Co2LaBP (I4mm, #107); DFT (r2SCAN); wavelength (dip in reflectance): 450 nm; reflectance (dip in reflectance): 38 %
SnZnPt (F-43m, #216); DFT (r2SCAN); wavelength (dip in reflectance): 430 nm; reflectance (dip in reflectance): 28 %
YbNi2 (Fd-3m); DFT (r2SCAN); wavelength (dip in reflectance): 450 nm; reflectance (dip in reflectance): 47 %
InMoZr2 (P4/mmm, #123); DFT (r2SCAN); wavelength (dip in reflectance): 660 nm; reflectance (dip in reflectance): 50 %
InRu5Sc6 (Immm, #71); DFT (r2SCAN); wavelength (dip in reflectance): 480 nm; reflectance (dip in reflectance): 40 %
Sc2PdGe (Fm-3m); DFT (r2SCAN); wavelength (dip in reflectance): 470 nm; reflectance (dip in reflectance): 34 %
AgRh4Hf3 (R-3m, #166); DFT (r2SCAN); wavelength (dip in reflectance): 560 nm; reflectance (dip in reflectance): 40 %
Al5GaAg (P4/mmm, #123); DFT (r2SCAN); wavelength (dip in reflectance): 720 nm; reflectance (dip in reflectance): 78 %
Cu2YKSb2 (P-3m1, #164); r²SCAN+rVV10; wavelength (dip in reflectance): 400 nm; reflectance (dip in reflectance): 35 %
ZnCu2Ta (P4mm, #99); DFT (r2SCAN); wavelength (dip in reflectance): 480 nm; reflectance (dip in reflectance): 39 %
Au2ScCa2 (P4/mbm, #127); DFT (r2SCAN); wavelength (dip in reflectance): 570 nm; reflectance (dip in reflectance): 61 %
Y2Si3 (Cmcm, #63); DFT (r2SCAN); wavelength (dip in reflectance): 390 nm; reflectance (dip in reflectance): 43 %
Ca2Pt (P-62m); DFT (r2SCAN); wavelength (dip in reflectance): 390 nm; reflectance (dip in reflectance): 29 %
InPd3Sr2Sb4 (P-4m2, #115); r²SCAN+rVV10; wavelength (dip in reflectance): 520 nm; reflectance (dip in reflectance): 39 %
InThH (Cmcm, #63); DFT (r2SCAN); wavelength (dip in reflectance): 580 nm; reflectance (dip in reflectance): 52 %
PdAsSe (P2_13, #198); DFT (r2SCAN); wavelength (dip in reflectance): 580 nm; reflectance (dip in reflectance): 43 %
AlZnNiZr (F-43m, #216); DFT (r2SCAN); wavelength (dip in reflectance): 530 nm; reflectance (dip in reflectance): 40 %
Mo4WNb3 (P4/mmm, #123); DFT (r2SCAN); wavelength (dip in reflectance): 550 nm; reflectance (dip in reflectance): 53 %
Ga6Y2La (P6/mmm, #191); DFT (r2SCAN); wavelength (dip in reflectance): 490 nm; reflectance (dip in reflectance): 42 %
Au6MgCa3Ge4 (Imm2, #44); DFT (r2SCAN); wavelength (dip in reflectance): 570 nm; reflectance (dip in reflectance): 50 %
Sc3AgAu2 (P4/mmm); DFT (r2SCAN); wavelength (dip in reflectance): 520 nm; reflectance (dip in reflectance): 25 %
NpYAs2 (P4/mmm, #123); DFT (r2SCAN); wavelength (dip in reflectance): 620 nm; reflectance (dip in reflectance): 33 %
IrFeMn2 (I-4m2, #119); DFT (r2SCAN); wavelength (dip in reflectance): 440 nm; reflectance (dip in reflectance): 54 %
Rh4La2GeSi3 (P-4m2, #115); DFT (r2SCAN); wavelength (dip in reflectance): 420 nm; reflectance (dip in reflectance): 40 %
RhScLa (P4/nmm, #129); DFT (r2SCAN); wavelength (dip in reflectance): 660 nm; reflectance (dip in reflectance): 44 %
MoTa7 (R-3m, #166); DFT (r2SCAN); wavelength (dip in reflectance): 560 nm; reflectance (dip in reflectance): 45 %
Nb2CSb2 (R-3m); r²SCAN+rVV10; wavelength (dip in reflectance): 480 nm; reflectance (dip in reflectance): 51 %
Ga2TaTi3N2 (P3m1, #156); DFT (r2SCAN); wavelength (dip in reflectance): 710 nm; reflectance (dip in reflectance): 50 %
YNiCu (P-6m2); DFT (r2SCAN); wavelength (dip in reflectance): 540 nm; reflectance (dip in reflectance): 54 %
InIr4Y2Si3 (P-4m2, #115); DFT (r2SCAN); wavelength (dip in reflectance): 570 nm; reflectance (dip in reflectance): 49 %
Bi2PdMg2 (Ibam, #72); DFT (r2SCAN); wavelength (dip in reflectance): 570 nm; reflectance (dip in reflectance): 29 %
YZr2Ir3 (P4/mmm); DFT (r2SCAN); wavelength (dip in reflectance): 440 nm; reflectance (dip in reflectance): 39 %